{"formula": "SiI4 adsorbed on Si-terminated C49-TiSi2(021) (axes a < c < b)", "xc": "detailed balance with unit sticking on r2SCAN+rVV10//rev-vdW-DF2", "remark": "the same calculation in rev-vdW-DF2 missed its lab check on binding energies; some starts fell apart, so it may be short-lived", "log10 of the rate constant for desorption in s⁻¹ at 200 °C": 11.2, "log10 of the rate constant for desorption in s⁻¹ at 300 °C": 12.2, "log10 of the rate constant for desorption in s⁻¹ at 400 °C": 12.8}
{"formula": "CH₃C(CH₂)CH₃ adsorbed on the Mo (111) facet", "xc": "detailed balance with unit sticking on rev-vdW-DF2", "remark": "this method missed its lab check on binding energies", "log10 of the rate constant for desorption in s⁻¹ at 200 °C": 2.6, "log10 of the rate constant for desorption in s⁻¹ at 300 °C": 5.2, "log10 of the rate constant for desorption in s⁻¹ at 400 °C": 7.0}
{"formula": "CH₃ adsorbed on the Ru (101̄1) facet", "xc": "detailed balance with unit sticking on RPBE//rev-vdW-DF2", "remark": "the same calculation in rev-vdW-DF2 missed its lab check on binding energies", "log10 of the rate constant for desorption in s⁻¹ at 200 °C": -3.6, "log10 of the rate constant for desorption in s⁻¹ at 300 °C": -0.1, "log10 of the rate constant for desorption in s⁻¹ at 400 °C": 2.3}
{"formula": "HBr adsorbed on Si-terminated hexagonal MoSi2(10-11)", "xc": "detailed balance with unit sticking on rev-vdW-DF2", "remark": "this method missed its lab check on binding energies", "log10 of the rate constant for desorption in s⁻¹ at 200 °C": 11.6, "log10 of the rate constant for desorption in s⁻¹ at 300 °C": 12.0, "log10 of the rate constant for desorption in s⁻¹ at 400 °C": 12.2}
{"formula": "CH3CH2I adsorbed on Ir(111)", "xc": "detailed balance with unit sticking on optB88-vdW//rev-vdW-DF2", "remark": "the same calculation in rev-vdW-DF2 missed its lab check on binding energies", "log10 of the rate constant for desorption in s⁻¹ at 200 °C": 4.8, "log10 of the rate constant for desorption in s⁻¹ at 300 °C": 6.7, "log10 of the rate constant for desorption in s⁻¹ at 400 °C": 8.1}
{"formula": "H2O adsorbed on Si-terminated CoSi2(111)", "xc": "detailed balance with unit sticking on r2SCAN+rVV10//rev-vdW-DF2", "remark": "the same calculation in rev-vdW-DF2 missed its lab check on binding energies", "log10 of the rate constant for desorption in s⁻¹ at 200 °C": 10.8, "log10 of the rate constant for desorption in s⁻¹ at 300 °C": 11.5, "log10 of the rate constant for desorption in s⁻¹ at 400 °C": 11.9}
{"formula": "Rh(cod)Cp adsorbed on Rh(211)", "case": "cod: 1,5-cyclooctadiene", "xc": "detailed balance with unit sticking on r2SCAN+rVV10//rev-vdW-DF2", "remark": "the same calculation in rev-vdW-DF2 missed its lab check on binding energies; the slab's lower magnetic state isn't used", "log10 of the rate constant for desorption in s⁻¹ at 200 °C": -21.9, "log10 of the rate constant for desorption in s⁻¹ at 300 °C": -14.8, "log10 of the rate constant for desorption in s⁻¹ at 400 °C": -9.8}
{"formula": "SiCl₂I₂* on Si-terminated IrSi(011) (setting with b < a < c)", "xc": "detailed balance with unit sticking on r2SCAN+rVV10//rev-vdW-DF2", "remark": "the same calculation in rev-vdW-DF2 missed its lab check on binding energies", "log10 of the rate constant for desorption in s⁻¹ at 200 °C": 8.2, "log10 of the rate constant for desorption in s⁻¹ at 300 °C": 9.6, "log10 of the rate constant for desorption in s⁻¹ at 400 °C": 10.6}
{"formula": "CO₂ on δ-Ni₂Si(100), Ni-terminated, in the b < a < c axis setting", "xc": "detailed balance with unit sticking on rev-vdW-DF2", "remark": "this method missed its lab check on binding energies", "log10 of the rate constant for desorption in s⁻¹ at 200 °C": 11.7, "log10 of the rate constant for desorption in s⁻¹ at 300 °C": 12.4, "log10 of the rate constant for desorption in s⁻¹ at 400 °C": 12.8}
{"formula": "AlHCl₂* on γ-TiAl(110) with Al termination", "xc": "detailed balance with unit sticking on rev-vdW-DF2", "remark": "this method missed its lab check on binding energies", "log10 of the rate constant for desorption in s⁻¹ at 200 °C": -3.0, "log10 of the rate constant for desorption in s⁻¹ at 300 °C": 0.5, "log10 of the rate constant for desorption in s⁻¹ at 400 °C": 2.9}